Calculated properties

formula & symmetry & theory & remark & result \\
\hline
Ag3Rh4O8 & R-3m, No. 166 & r²SCAN & - & maximum local magnetic moment 0.15 μB; saturation magnetic polarisation Js 0.00 T; absolute spin polarisation at the Fermi level 0.0 %; energy change from FM to the most stable non-FM ordering -2 meV per magnetic atom \\
LaPCl & P21/c, No. 14 & HSE & - & calculated E_gap 1.38 eV \\
ThSbS & Pnma, No. 62 & r²SCAN & - & mass density 8.17 g/cm³; decomposition energy ΔEd (compound minus competing phases) 126 meV/atom; atomization energy per atom 5.31 eV/atom; density of states at the Fermi level 0.41 per eV per atom \\
TlBiSe2 & R3m & r2SCAN+rVV10 & - & mass density 7.98 g/cm³; atomization energy per atom 3.07 eV/atom \\
CoTeBr & C2/m, No. 12 & HSE & - & calculated E_gap 1.38 eV \\
KEuPSe4 & P21/m, No. 11 & r2SCAN+U, with Eu²⁺ and U = 5 eV & - & r2SCAN+U energy of the lowest unoccupied 4f state 10.0 eV; position of the highest occupied 4f level (r2SCAN+U) -0.3 eV \\
K11LiMn4O16 & I-42m, No. 121 & a study of an altermagnet's splitting in HSE06 (with r2SCAN+U's k-mesh correction) & from a coarse k-mesh & HSE06 mean altermagnetic band splitting 0.006 eV \\
BaMgThO4 & Cmc21, No. 36 & r²SCAN & - & E_form -3.22 eV/atom \\